{"compound": "the reaction H2* → 2 H* on Mo(110) precovered with 12.5 CO per nm²", "system": "1.12 nm² cell", "method": "RPBE//rev-vdW-DF2", "remark": "getting through the layer probably has a higher barrier", "reverse activation barrier from the separately adsorbed products [eV]": 1.45}
{"compound": "SiH3CH3* → SiH2CH3* + H* on Co-precovered, Si-terminated CoSi2(111) (5.4 Co/nm²)", "system": "cell cross-section 1.12 nm^2", "method": "optB88-vdW//rev-vdW-DF2", "remark": "the same calculation in rev-vdW-DF2 missed its lab check on clean surfaces' barriers; the saddle has no imaginary mode on a rigid slab", "reverse activation barrier from the separately adsorbed products [eV]": 0.47, "energy of the transition state relative to the gas-phase reactant [eV]": -1.74}
{"compound": "surface reaction TaBr(a) → Ta(a) + Br(a) over Al-terminated Al3Ta(110) precovered by Al at 6.5 per nm²", "system": "cell cross-section 1.4 nm^2", "method": "r2SCAN+rVV10//rev-vdW-DF2", "remark": "the same calculation in rev-vdW-DF2 missed its lab check on clean surfaces' barriers; an adsorbed state may be short-lived; the barrier may be too high, as the path starts above the reactants' lowest state; the surface itself rearranges", "reverse activation barrier from the separately adsorbed products [eV]": 0.23}
{"compound": "SiH2Cl2(ad) → SiHCl2(ad) + H(ad) on RuSi(110) (CsCl prototype, Ru/Si-terminated) with PF3 precoverage 3.1 nm⁻²", "system": "cell cross-section 0.97 nm^2", "method": "RPBE//rev-vdW-DF2", "reverse activation barrier from the separately adsorbed products [eV]": 0.32, "energy of the transition state relative to the gas-phase reactant [eV]": 0.31, "energy of the transition state less that on the clean surface, both relative to the gas [eV]": 0.76}
{"compound": "reaction SiH4* + F* → SiH3* + HF* on Si-terminated tetragonal MoSi2(112) precovered with 16.9 F per nm²", "system": "cell cross-section 1.24 nm^2", "method": "rev-vdW-DF2", "remark": "this method missed its lab check on clean surfaces' barriers; the surface itself rearranges; the layer rearranges into a higher form than its reference, and a lower one may exist; the layer has a lower arrangement that the search missed; the layer rearranges into a lower form than its reference; may include a further rebuilding of the surface; the barrier may be too low, as DFT didn't follow the whole path", "reverse activation barrier from the separately adsorbed products [eV]": 1.58}
{"compound": "surface reaction SiH4* → SiH3* + H* on silicon-terminated NbSi2(10-12) precovered with 3.9 N(CH3)2/nm²", "system": "cell cross-section 1.53 nm^2", "method": "RPBE//rev-vdW-DF2", "remark": "the layer rearranges into a higher form than its reference, and a lower one may exist", "reverse activation barrier from the separately adsorbed products [eV]": 0.46, "energy of the transition state less that on the clean surface, both relative to the gas [eV]": 0.81}
{"compound": "SiH2Cl2* → SiHCl2* + H* on Co/Si-terminated CoSi(100) with 4.3 preadsorbed PF3 per nm²", "system": "cell cross-section 1.17 nm^2", "method": "RPBE//rev-vdW-DF2", "reverse activation barrier from the separately adsorbed products [eV]": 0.24, "energy of the transition state relative to the gas-phase reactant [eV]": 0.89, "energy of the transition state less that on the clean surface, both relative to the gas [eV]": 1.29}
{"compound": "elementary step SiH2I2(ads) → SiHI2(ads) + H(ads) on CH2CHCH2-precovered (2.9 nm⁻²) δ-Ni2Si(100) with Ni termination, indexed in the b < a < c setting", "system": "cell cross-section 1.05 nm^2", "method": "rev-vdW-DF2", "remark": "this method missed its lab check on clean surfaces' barriers; the layer rearranges into a higher form than its reference, and a lower one may exist", "reverse activation barrier from the separately adsorbed products [eV]": 0.55, "energy of the transition state relative to the gas-phase reactant [eV]": -1.34, "energy of the transition state less that on the clean surface, both relative to the gas [eV]": 1.12}
{"compound": "surface reaction BH3_ads → BH2_ads + H_ads on Ir(111) with 7.8 × 10¹⁴ cm⁻² of preadsorbed Cl", "system": "cell cross-section 1.03 nm^2", "method": "optB88-vdW//rev-vdW-DF2", "remark": "the same calculation in rev-vdW-DF2 missed its lab check on clean surfaces' barriers; the layer rearranges into a higher form than its reference, and a lower one may exist; an adsorbed state may be short-lived; the search may have missed a lower arrangement of the layer; the saddle is mainly another motion than the bond's breaking; further bonds break past the saddle", "reverse activation barrier from the separately adsorbed products [eV]": 0.00}
{"compound": "CH3CH2I* → CH3CHI* + H* on Rh(111) at a MeCp precoverage of 1.9 nm⁻²", "system": "cell cross-section 1.57 nm^2", "method": "rev-vdW-DF2", "remark": "this method missed its lab check on clean surfaces' barriers; an adsorbed state may be short-lived; only an estimate, as no saddle converged; further bonds break past the saddle; the top lies below the separated reactants or products", "reverse activation barrier from the separately adsorbed products [eV]": -0.18}
{"compound": "dissociation of adsorbed SiH3Cl into adsorbed SiH3 and adsorbed Cl on the Si-terminated (110) surface of Mo3Si precovered with 8.9 Cl per nm²", "system": "cell cross-section 1.35 nm^2", "method": "r2SCAN+rVV10//rev-vdW-DF2", "remark": "the same calculation in rev-vdW-DF2 missed its lab check on clean surfaces' barriers; the layer rearranges into a higher form than its reference, and a lower one may exist; the saddle has no imaginary mode on a rigid slab; DFT didn't follow the whole path", "reverse activation barrier from the separately adsorbed products [eV]": 1.01}
{"compound": "*AlH(CH3)2 → *AlH(CH3) + *CH3 on IrAl(110) (Al/Ir-terminated, Ir precoverage 15.6 nm⁻²)", "system": "cell cross-section 1.02 nm^2", "method": "rev-vdW-DF2", "remark": "this method missed its lab check on clean surfaces' barriers; a bond is so stretched that an adsorbate may be little more than its pieces; an adsorbed state may be short-lived; further bonds break past the saddle", "reverse activation barrier from the separately adsorbed products [eV]": 1.13}
{"compound": "reaction OH* → H* + O* on Ni/Si-terminated NiSi(111) precovered with 13.0 O per nm²", "system": "cell cross-section 1.16 nm^2", "method": "r2SCAN+rVV10//rev-vdW-DF2", "remark": "the same calculation in rev-vdW-DF2 missed its lab check on clean surfaces' barriers; the surface itself rearranges; the layer rearranges into a lower form than its reference; an adsorbed state may be short-lived; the layer has a lower arrangement that the search missed; may include a further rebuilding of the surface", "reverse activation barrier from the separately adsorbed products [eV]": 1.17}
{"compound": "elementary step HCOOH* → HCO* + OH* on the Ru(0001) surface precovered by acetylacetonate (2.5 per nm²)", "system": "1.59 nm² cell, acac: acetylacetonate", "method": "r2SCAN+rVV10//rev-vdW-DF2", "remark": "the same calculation in rev-vdW-DF2 missed its lab check on clean surfaces' barriers; an adsorbed state may be short-lived", "reverse activation barrier from the separately adsorbed products [eV]": 1.12}
{"compound": "reaction Si3H8* → SiH3SiH2* + SiH3* on Si-terminated IrSi(011) (axes b < a < c) precovered with 2.5 CH2CHCH2 per nm²", "system": "cell cross-section 1.57 nm^2", "method": "rev-vdW-DF2", "remark": "this method missed its lab check on clean surfaces' barriers; the layer rearranges into a higher form than its reference, and a lower one may exist; the path may rise further; only an estimate, as no saddle converged; further bonds break past the saddle", "reverse activation barrier from the separately adsorbed products [eV]": 3.71, "energy of the transition state relative to the gas-phase reactant [eV]": 0.33}
{"compound": "HF* → F* + H* step on Al-terminated Al3Ti(110) carrying a preadsorbed fluorine density of 15.0 per nm²", "system": "cell cross-section 1.4 nm^2", "method": "r2SCAN+rVV10//rev-vdW-DF2", "remark": "the same calculation in rev-vdW-DF2 missed its lab check on clean surfaces' barriers; the surface itself rearranges; the layer rearranges into a higher form than its reference, and a lower one may exist; an adsorbed state may be short-lived; the layer has a lower arrangement that the search missed; the barrier may be too high, as the path starts above the reactants' lowest state; counts from the reactant's rearranged layer; the top may be too high, as its layer is in a higher form than the reactant's; may include a further rebuilding of the surface; a lower path, on which other bonds change too, may exist; the saddle is mainly another motion than the bond's breaking", "reverse activation barrier from the separately adsorbed products [eV]": 3.55}